C$_{12}$H$_{20}$Ca$_{2}$CuN$_{6}$O$_{22}$ (#2)
functional: r2SCAN+rVV10
volume per atom: 9.3 Å^3/atom

Ba$_{2}$MgMo$_{4}$O$_{22}$Se$_{4}$ (#1)
functional: r2SCAN+U
volume per atom: 15.4 Å^3/atom

BaRh$_{2}$ (#194)
functional: DFT (r2SCAN)
volume per atom: 20.2 Å^3/atom

HfTaNb14 (Cmmm)
functional: DFT (r2SCAN)
volume per atom: 18.2 Å^3/atom

ordered Mg$_{3}$In$_{0.25}$Ga$_{0.75}$ (#123)
functional: DFT (r2SCAN)
volume per atom: 20.6 Å^3/atom

Ge$_{2}$Nb$_{2}$Ta (#127)
functional: DFT (r2SCAN)
volume per atom: 16.6 Å^3/atom

LaTiO2N (Imma)
functional: DFT (r2SCAN)
volume per atom: 12.2 Å^3/atom

Au$_{2}$MgSnSr (#119)
functional: DFT (r2SCAN)
volume per atom: 24.1 Å^3/atom

GeRhTi (#62)
functional: DFT (r2SCAN)
volume per atom: 15.1 Å^3/atom

Sc4SnBiN2 (P-6m2)
functional: DFT (r2SCAN)
volume per atom: 17.3 Å^3/atom

AsLaS$_{3}$ (#33)
functional: DFT (r2SCAN)
volume per atom: 23.9 Å^3/atom

AlNi$_{9}$Zr$_{2}$ (#123)
functional: DFT (r2SCAN)
volume per atom: 12.2 Å^3/atom